Task: estimate the r2SCAN result for the (11-23) surface of YZrCo7 (R-3m).
Answer: surface energy 2.18 J/m²

Q: What does r2SCAN give for the (10-11) Ti₃NbAl₂ surface (P-3m1)?
A: The surface energy is 2.34 J/m².

Task: estimate the r2SCAN result for MgPd₆Al₈ (R-3).
Answer: bulk modulus 132 GPa

Task: estimate the r2SCAN result for the (114) ZrAl3-type MgPd₃ surface (remark: on (114), next to Pd).
Answer: barrier to splitting adsorbed H2S in r2SCAN 0.01 eV and transition-state energy for splitting H2S in r2SCAN -0.706 eV

Task: estimate the r2SCAN result for Pt2Mo-type MoNi₂.
Answer: density 9.83 g/cm³, energy above competing phases 7 meV/atom, cohesive energy 5.00 eV/atom and states at Fermi level 0.69 per eV per atom

Q: What does r2SCAN give for Mn₂Fe₃Al₄ (P-3m1)?
A: The surface energy of the lowest termination of the easiest face is 1.65 J/m² and the work function of the lowest termination of the easiest face is 4.49 eV.

Q: What does r2SCAN give for the S interstitial in HfZr₅N₅ (C2/m) (remark: with one N atom pushed out of its site)?
A: The volume that one added S atom takes up is 11.9 Å³.

Q: What does the study of adsorption in HSE06 (starting from r²SCAN's structures) give for the (100) PrNi₃Sb₂ surface (C2/m)?
A: The adsorption energy of OH by HSE06 is -1.28 eV, the adsorption energy of Cl by HSE06 is -2.13 eV and the adsorption energy of Cl less that of OH by HSE06 is -0.851 eV.

Q: What does HSE06 give for CdAl4As4S (R3m)?
A: The formation energy is -0.66 eV per atom.

Q: What does r2SCAN give for Ca₇CrZr₄O₁₆ (Cm) (remark: the magnetic order is undecided)?
A: The magnetic moment is 0.14 μB per atom.

Q: What does r2SCAN give for W₅InB₁₈ (P3m1)?
A: The density is 8.90 g/cm³, the energy above competing phases is 178 meV/atom, the cohesive energy is 6.49 eV/atom and the states at Fermi level is 0.13 per eV per atom.

Task: estimate the r2SCAN result for the (10-12) Lu₅Pb₃ surface (P6₃/mcm).
Answer: surface energy 1.07 J/m²

Task: estimate the PBEsol result for Ag₂GeSeS₂ (Cmc2₁).
Answer: density 5.26 g/cm³ and energy above competing phases 2 meV/atom

Task: estimate the HSE06 result for NiRuS4 (P21/c).
Answer: computed band gap 1.64 eV

Q: What does r²SCAN+rVV10 give for CsAgSe4 (P212121)?
A: The magnetic moment is 0.00 μB per atom.

Task: estimate the r²SCAN+rVV10 result for BaCaBi₃ (Imm2).
Answer: computed band gap 0.00 eV